DFT results

K2O3Ti [Cc, #9] by DFT-r2SCAN => magnetization M 0.00 Bohr magnetons per atom
Mg2N4NaZr5 [P-3m1, #164] by DFT-r2SCAN => magnetization M 0.00 Bohr magnetons per atom
MnP-type GePt [Pnma, #62] by r2SCAN+rVV10 => magnetization M 0.00 Bohr magnetons per atom
Ge3IrSn [P3121, #152] by DFT-r2SCAN => magnetization M 0.00 Bohr magnetons per atom
CsTi7Bi3 [P-3m1] by r2SCAN+rVV10 => magnetization M 0.00 Bohr magnetons per atom
RbBa3Si4 [Pmmn] by r2SCAN+rVV10 => magnetization M 0.00 Bohr magnetons per atom
Mn2Ru3Sn [P-3m1, #164] by DFT-r2SCAN => magnetization M 0.00 Bohr magnetons per atom
Tl2UO4 [I4/mmm] by DFT-r2SCAN => magnetization M 0.00 Bohr magnetons per atom
CdCl2FH3O [P-3m1, #164] by r2SCAN+rVV10 => magnetization M 0.00 Bohr magnetons per atom
Ni4Al3Si [R-3m] by DFT-r2SCAN => magnetization M 0.00 Bohr magnetons per atom
CoLa2 [Pnma, #62] by DFT-r2SCAN => magnetization M 0.00 Bohr magnetons per atom
Li13N12Zn11 [P1, #1] by DFT-PBEsol => magnetization M 0.00 Bohr magnetons per atom
MoO6Sc2 [P321, #150] by DFT-r2SCAN => magnetization M 0.00 Bohr magnetons per atom
cinnabar-type HgSe [P3221, #154] by r2SCAN+rVV10 => magnetization M 0.00 Bohr magnetons per atom
Cd5Se4S [P3m1] by HSE06+D3 => magnetization M 0.00 Bohr magnetons per atom
Mg2Ni3Pt [P63/mmc, #194] by DFT-r2SCAN (remark: the magnetic order is undecided) => magnetization M 0.00 Bohr magnetons per atom
BeCaCd11O24Zn11 [P1, #1] by B3LYP => magnetization M 0.00 Bohr magnetons per atom
Be3Ni [Immm, #71] by DFT-r2SCAN => magnetization M 0.00 Bohr magnetons per atom
Bi2Po3 [C2/m, #12] by r2SCAN+D4 => magnetization M 0.00 Bohr magnetons per atom
Mg3Cu3Ga8 [Immm] by DFT-r2SCAN => magnetization M 0.00 Bohr magnetons per atom
NaLiWO4 [P4122] by DFT-r2SCAN => magnetization M 0.00 Bohr magnetons per atom
Bi4LiRe16Ta14Ti4 [P4/mmm, #123] by DFT-r2SCAN => magnetization M 0.00 Bohr magnetons per atom
BeGe3SeZr2 [P4/nmm, #129] by DFT-r2SCAN => magnetization M 0.00 Bohr magnetons per atom
Be7O6S [P63] by r2SCAN+rVV10 => magnetization M 0.00 Bohr magnetons per atom
AlCu2Ni [Pmma, #51] by DFT-r2SCAN => magnetization M 0.00 Bohr magnetons per atom
Ga11Hf19Os25 [I4, #79] by DFT-r2SCAN => magnetization M 0.00 Bohr magnetons per atom
Ni4MnRe2As4TeO26 [P3] by r2SCAN+U+rVV10 (remark: the magnetic order is undecided) => magnetization M 0.03 Bohr magnetons per atom
In2P2Se3S5 [P21] by HSE06+D3 => magnetization M 0.00 Bohr magnetons per atom
GdO6Rb3Sc2 [C2/m, #12] by DFT-HSE06 (remark: the magnetic order is undecided) => magnetization M 0.58 Bohr magnetons per atom
BeS2Zn [I-42d, #122] by DFT-HSE06 => magnetization M 0.00 Bohr magnetons per atom
V4CoNi3Cu4 [P-1] by DFT-r2SCAN => magnetization M 0.00 Bohr magnetons per atom
KO2Ta [P63/mmc, #194] by DFT-HSE06 => magnetization M 0.00 Bohr magnetons per atom